Simulation summary

[r2SCAN+rVV10] O-terminated TiN(111) with 1 ML O on the sites of the next N layer and H on 1/3 of the O atoms, TiCl4 adsorbed, in-plane cell area 0.93 nm²: d_min(Ti_molecule–O_surface) = 1.90 angstrom, d_min(Cl_molecule–H_surface) = 1.99 angstrom, largest relative Ti–Cl bond length change (elongation) in the adsorbed molecule = 7 %, Bader net charge of the adsorbate = -0.17 e